{"formula": "LiIn3As2Se2", "sg": "P-4m2", "xc": "r2SCAN+rVV10 shifted to the HSE06 gap", "n(E ⊥ c) at 589 nm": 3.20, "refractive index along the c axis at 589 nm": 3.14}
{"formula": "La2Pt2O5", "sg": "P42/m", "xc": "r2SCAN shifted to the HSE06 gap", "n(E ⊥ c) at 589 nm": 2.57, "refractive index along the c axis at 589 nm": 2.71}
{"formula": "Na2PdS2", "sg": "Immm", "xc": "r2SCAN shifted to the HSE06 gap", "refractive index na at 589 nm": 3.16, "refractive index for 589 nm light polarised parallel to the b-axis": 3.03, "refractive index along the c axis at 589 nm": 2.06}
{"formula": "Ba2Ca2OSe2F2", "sg": "I4/mmm", "xc": "r2SCAN shifted to the HSE06 gap", "n(E ⊥ c) at 589 nm": 2.06, "refractive index along the c axis at 589 nm": 2.02}
{"formula": "Li2TeO3 (lithium tellurite)", "sg": "C2/c", "xc": "r2SCAN+rVV10 shifted to the HSE06 gap", "n(589 nm) at 28° from c": 1.77, "refractive index for 589 nm light polarised parallel to the b-axis": 1.92, "refractive index at 589 nm in a direction 22° from the a axis": 1.93}
{"formula": "Li6Nd(BO3)3", "sg": "P21/c", "xc": "r2SCAN shifted to the HSE06 gap", "n(589 nm) at 22° from c": 1.60, "refractive index for 589 nm light polarised parallel to the b-axis": 1.66, "refractive index at 589 nm in a direction 38° from the a axis": 1.66}
{"formula": "TeF4 (tellurium(IV) fluoride)", "sg": "P212121", "xc": "r2SCAN+rVV10 shifted to the HSE06 gap", "refractive index na at 589 nm": 1.66, "refractive index for 589 nm light polarised parallel to the b-axis": 1.75, "refractive index along the c axis at 589 nm": 1.70}
{"formula": "ZnMnBr4", "sg": "R-3m", "xc": "r2SCAN+U+rVV10 shifted to the HSE06 gap", "n(E ⊥ c) at 589 nm": 2.06, "refractive index along the c axis at 589 nm": 2.01}
{"formula": "K3Tb2DyO6", "sg": "C2/m", "xc": "r2SCAN shifted to the HSE06 gap", "refractive index at 589 nm normal to the ab plane": 1.78, "refractive index na at 589 nm": 1.86, "refractive index for 589 nm light polarised parallel to the b-axis": 1.86}
{"formula": "Ca3Fe2O5Cl2", "sg": "I4/mmm", "xc": "r2SCAN+U+rVV10 shifted to the HSE06 gap", "n(E ⊥ c) at 589 nm": 2.09, "refractive index along the c axis at 589 nm": 2.03}
{"formula": "CsNaCeF6", "sg": "P-31c", "xc": "r2SCAN shifted to the HSE06 gap", "n(E ⊥ c) at 589 nm": 1.44, "refractive index along the c axis at 589 nm": 1.43}
{"formula": "Rb3Mg2SnCl9", "sg": "P-3m1", "xc": "r2SCAN+rVV10 shifted to the HSE06 gap", "n(E ⊥ c) at 589 nm": 1.82, "refractive index along the c axis at 589 nm": 1.83}
{"formula": "Ba3MgTaNbO9", "sg": "P3m1", "xc": "r2SCAN shifted to the HSE06 gap", "n(E ⊥ c) at 589 nm": 2.12, "refractive index along the c axis at 589 nm": 2.10}
{"formula": "ZrV2Se4", "sg": "Cm", "xc": "r2SCAN shifted to the HSE06 gap", "refractive index at 589 nm in a direction 51° from the a axis": 3.28, "589 nm refractive index along an indicatrix axis inclined at 3° to b": 3.38, "n(589 nm) at 24° from c": 4.02}
{"formula": "NaUI4", "sg": "C2/m", "xc": "r2SCAN+rVV10 shifted to the HSE06 gap", "refractive index at 589 nm in a direction 18° from the a axis": 2.03, "refractive index for 589 nm light polarised parallel to the b-axis": 2.16, "n(589 nm) at 28° from c": 2.09}
{"formula": "AgCrF5", "sg": "C2/m", "xc": "r2SCAN+U shifted to the HSE06 gap", "refractive index at 589 nm for light polarized nearly perpendicular to the ab plane": 1.62, "refractive index for 589 nm light polarised parallel to the b-axis": 1.87, "refractive index at 589 nm in a direction 4° from the a axis": 2.83}